Computed values

Compound  Space group  Method  E$_{form}$ [eV atom⁻¹]
Zr$_{3}$Al$_{2}$N  P4$_{1}$32  DFT (r2SCAN)  -0.97
Ba$_{3}$Cu$_{4}$As$_{4}$  Immm  DFT (r2SCAN)  -0.64